alpha-quartz GeO2 [P3121], N on O's site next to N on O's site, charge +1, spin 1/2, about C1 symmetry, nucleus: Ge with 3 O at 1.71 to 1.74 Å and 1 N at 1.92 Å, 2.72 Å from the atom with the most spin / r2SCAN on HSE06 geometries (remark: the isotropic part lacks core polarization) / isotropic ⁷³Ge hyperfine constant: 7.76 MHz / uniaxial part (A∥ − A_iso)/2 of the Ge-73 hyperfine tensor: 0.43 MHz
reaction Ru(cymene)(chd)(g) + 2/3 O3(g) → Ru(s) + cyclo[C(C(CH2)(CH3))CHCHC(CH3)CHCH](g) + C6H6(g) + 2 H2O(g), chd: 1,3-cyclohexadiene, cymene: p-cymene / ωB97M(2) with measured sublimation enthalpies (remark: the same calculation in ωB97M-V missed its lab check) / change in enthalpy on reaction, ΔH, at 298 K: -5.19 eV
gas-phase dissociative ionization e⁻ + Pd(OH)(hfac) → Pd(hfac) + OH⁺ + 2 e⁻, hfac: hexafluoroacetylacetonato / B2GP-PLYP-D3(BJ)//ωB97X-D3(BJ) (remark: not checked against measurements) / 0 K thermochemical threshold energy: 15.23 eV
indium zinc oxide (amorphous, 1 In per 5 Zn), O vacancy holding one H (charge 0; as H on metal; the missing O was bonded to 1 In and 3 Zn; nearest metals Zn at 1.7 Å, Zn at 2.0 Å, Zn at 2.2 Å, In at 2.7 Å and Zn at 3.2 Å) / HSE06 on r2SCAN geometries (remark: not checked against measurements; a learned potential made the glass) / rms width of the whole ESR spectrum from In, Ga and H hyperfine coupling: 5.9 mT / standard deviation σ of the entire In, Ga and H hyperfine pattern in ESR after removing the nucleus with the largest contribution: 2.3 mT / participation ratio (PR) of the spin density as a fraction of a roughly 150-atom cell: 0.057